{"formula": "Cs3Tl3HgBr8", "sg": "R-3m", "xc": "r²SCAN+rVV10", "mean Cs Bader volume [Å^3]": 39.2, "mean Tl Bader volume [Å^3]": 34.1, "mean Hg Bader volume [Å^3]": 21.7, "mean Br Bader volume [Å^3]": 40.7}
{"formula": "Mg2ZnP2", "sg": "P3m1, trigonal", "xc": "DFT (r2SCAN)", "mean Mg Bader volume [Å^3]": 6.1, "mean Zn Bader volume [Å^3]": 15.0, "mean P Bader volume [Å^3]": 32.2}